Simulation summary

## Cu2MgTe2 in P-3m1
r2SCAN+rVV10, averaged at 300 K results
⟨m_h*⟩: 1.07 m_e

## TaNbSe2Cl2 in Pmn2_1
r2SCAN, averaged at 300 K results
⟨m_h*⟩: 0.72 m_e

## Cr2S3 (chromic sulfide) in R-3c
r2SCAN+rVV10, averaged at 300 K results
⟨m_h*⟩: 0.92 m_e

## Cs2MnVBr6 in Fm-3m
r2SCAN+U+rVV10, averaged at 300 K results
⟨m_h*⟩: 4.03 m_e

## SrAcAlGeO6 in F-43m
a calculation of effective masses (r2SCAN on HSE06's structure, without spin-orbit coupling) results
⟨m_h*⟩: 1.76 m_e
electron effective mass for density of states calculations: 0.34 m_e
lightest principal electron mass: 0.35 m_e
m*_e along the heaviest axis: 0.35 m_e
vertical energy gap from the conduction band edge to the next band up: 1.65 eV
m*_DOS,h: 5.24 m_e

## NaAgSe in Pca2_1
r2SCAN, averaged at 300 K results
⟨m_h*⟩: 0.80 m_e

## BaPb3Se4 in I4/mmm
r2SCAN+rVV10, averaged at 300 K results
⟨m_h*⟩: 0.21 m_e

## chalcostibite-type copper antimony diselenide
r2SCAN+rVV10, averaged at 300 K results
⟨m_h*⟩: 1.67 m_e

## CuGaI4 in Pban
r2SCAN, averaged at 300 K results
⟨m_h*⟩: 1.27 m_e

## InTeI in P3m1
r2SCAN+rVV10, averaged at 300 K results
⟨m_h*⟩: 1.75 m_e

## Si2(CN2)N2 in Aea2
r2SCAN, averaged at 300 K results
⟨m_h*⟩: 3.18 m_e

## TlI-type stannous sulfide
r2SCAN+rVV10, averaged at 300 K results
⟨m_h*⟩: 0.13 m_e
lab value: SnS (orthorhombic, Pnma): hole mass 0.95 m_e (density-of-states)

## Sr3P4 in Fdd2
r2SCAN, averaged at 300 K results
⟨m_h*⟩: 2.001 m_e

## CdGe2O5 in P-1
r2SCAN, averaged at 300 K results
⟨m_h*⟩: 5.23 m_e

## NaZnP in P4/nmm
r2SCAN, averaged at 300 K results
⟨m_h*⟩: 0.45 m_e

## KLiO in P63/mmc
a calculation of effective masses (r2SCAN on HSE06's structure, without spin-orbit coupling) results
⟨m_h*⟩: 2.61 m_e
electron effective mass for density of states calculations: 0.46 m_e
lightest principal electron mass: 0.39 m_e
m*_e along the heaviest axis: 0.52 m_e
vertical energy gap from the conduction band edge to the next band up: 2.05 eV
m*_DOS,h: 4.53 m_e